r²SCAN with spin–orbit coupling predicts that CuInMo2O8 (C2/c) has a valence-band spin splitting of 0.00 meV, a linear-in-k valence-band spin-splitting parameter of 0.00 eV Å, a spin splitting of the conduction band of 0.00 meV and a CB spin-splitting coefficient α of 0.00 eV Å.

r²SCAN with spin–orbit coupling gives Rb2Sc2HfTe6 (C2/m, #12) a valence-band spin splitting of 0.00 meV, a linear-in-k valence-band spin-splitting parameter of 0.00 eV Å, a spin splitting of the conduction band of 0.00 meV and a CB spin-splitting coefficient α of 0.00 eV Å.

r²SCAN with spin–orbit coupling gives K4Au3I (R-3m, #166) a valence-band spin splitting of 0.00 meV, a linear-in-k valence-band spin-splitting parameter of 0.00 eV Å, a spin splitting of the conduction band of 0.00 meV and a CB spin-splitting coefficient α of 0.00 eV Å.

r²SCAN with spin–orbit coupling predicts that AgHg2BS4 (Pmn21) has a valence-band spin splitting of 13 meV and a spin splitting of the conduction band of 0.00 meV.

r²SCAN with spin–orbit coupling gives C14H10Cl2Fe2O4Si (C2/c) a valence-band spin splitting of 0.00 meV, a linear-in-k valence-band spin-splitting parameter of 0.00 eV Å, a spin splitting of the conduction band of 0.00 meV and a CB spin-splitting coefficient α of 0.00 eV Å.

r²SCAN with spin–orbit coupling predicts that LiCeAgSe3 (P21/m, #11) has a valence-band spin splitting of 0.00 meV, a linear-in-k valence-band spin-splitting parameter of 0.00 eV Å, a spin splitting of the conduction band of 0.00 meV and a CB spin-splitting coefficient α of 0.00 eV Å.

r²SCAN with spin–orbit coupling gives Al7Te10 (R32) a valence-band spin splitting of 39 meV and a spin splitting of the conduction band of 33 meV.

r²SCAN with spin–orbit coupling predicts that Rb2LiIrH6 (P-3m1, #164) has a valence-band spin splitting of 0.00 meV, a linear-in-k valence-band spin-splitting parameter of 0.00 eV Å, a spin splitting of the conduction band of 0.00 meV and a CB spin-splitting coefficient α of 0.00 eV Å.

r²SCAN with spin–orbit coupling predicts that zinc silicofluoride (P-31c, #163) has a valence-band spin splitting of 0.00 meV, a linear-in-k valence-band spin-splitting parameter of 0.00 eV Å, a spin splitting of the conduction band of 0.00 meV and a CB spin-splitting coefficient α of 0.00 eV Å.

r²SCAN with spin–orbit coupling predicts that Ba2Sc2(B2O5)(BO3)2 (C2/c) has a valence-band spin splitting of 0.00 meV, a linear-in-k valence-band spin-splitting parameter of 0.00 eV Å, a spin splitting of the conduction band of 0.00 meV and a CB spin-splitting coefficient α of 0.00 eV Å.

r²SCAN with spin–orbit coupling predicts that PbB5O7F3 (Cmc21, #36) has a valence-band spin splitting of 0.00 meV, a spin splitting of the conduction band of 57 meV and a CB spin-splitting coefficient α of 0.23 eV Å.

r²SCAN with spin–orbit coupling predicts that BaGa2O(BO3)2 (R32, #155) has a valence-band spin splitting of 6 meV and a spin splitting of the conduction band of 0.00 meV.

r²SCAN with spin–orbit coupling predicts that AgBiP2Se6 (R-3, #148) has a valence-band spin splitting of 0.00 meV, a linear-in-k valence-band spin-splitting parameter of 0.00 eV Å, a spin splitting of the conduction band of 0.00 meV and a CB spin-splitting coefficient α of 0.00 eV Å.

r²SCAN with spin–orbit coupling gives Na2Au2ThTe4 (C2/m, #12) a valence-band spin splitting of 0.00 meV, a linear-in-k valence-band spin-splitting parameter of 0.00 eV Å, a spin splitting of the conduction band of 0.00 meV and a CB spin-splitting coefficient α of 0.00 eV Å.

r²SCAN with spin–orbit coupling gives La3AgSiTe7 (P63, #173) a valence-band spin splitting of 98 meV, a linear-in-k valence-band spin-splitting parameter of 0.26 eV Å and a spin splitting of the conduction band of 1 meV.

r²SCAN with spin–orbit coupling predicts that Ba2ScGaS5 (Cmc21, #36) has a valence-band spin splitting of 0.00 meV and a spin splitting of the conduction band of 0.00 meV.

r²SCAN with spin–orbit coupling predicts that NaBrF6 (C2/m) has a valence-band spin splitting of 0.00 meV, a linear-in-k valence-band spin-splitting parameter of 0.00 eV Å, a spin splitting of the conduction band of 0.00 meV and a CB spin-splitting coefficient α of 0.00 eV Å.

r²SCAN with spin–orbit coupling predicts that AgTaO2(SeO3) (Pbcm, #57) has a valence-band spin splitting of 0.00 meV, a linear-in-k valence-band spin-splitting parameter of 0.00 eV Å, a spin splitting of the conduction band of 0.00 meV and a CB spin-splitting coefficient α of 0.00 eV Å.

r²SCAN with spin–orbit coupling predicts that C6H16I4N2Pb (P21/c, #14) has a valence-band spin splitting of 0.00 meV, a linear-in-k valence-band spin-splitting parameter of 0.00 eV Å, a spin splitting of the conduction band of 0.00 meV and a CB spin-splitting coefficient α of 0.00 eV Å.

r²SCAN with spin–orbit coupling predicts that CsSnF5 (P4/mmm) has a valence-band spin splitting of 0.00 meV, a linear-in-k valence-band spin-splitting parameter of 0.00 eV Å, a spin splitting of the conduction band of 0.00 meV and a CB spin-splitting coefficient α of 0.00 eV Å.

r²SCAN with spin–orbit coupling gives ZnTiAs2O6 (Cm, #8) a valence-band spin splitting of 3 meV and a spin splitting of the conduction band of 1 meV.

r²SCAN with spin–orbit coupling predicts that La2CrO6 (C2/c, #15) has a valence-band spin splitting of 0.00 meV, a linear-in-k valence-band spin-splitting parameter of 0.00 eV Å, a spin splitting of the conduction band of 0.00 meV and a CB spin-splitting coefficient α of 0.00 eV Å.

r²SCAN with spin–orbit coupling gives wurtz-stannite CCdTS a valence-band spin splitting of 0.00 meV, a spin splitting of the conduction band of 0.00 meV and a CB spin-splitting coefficient α of 0.10 eV Å.

r²SCAN with spin–orbit coupling predicts that scandium oxide fluoride (Pnma, #62) has a valence-band spin splitting of 0.00 meV, a linear-in-k valence-band spin-splitting parameter of 0.00 eV Å, a spin splitting of the conduction band of 0.00 meV and a CB spin-splitting coefficient α of 0.00 eV Å.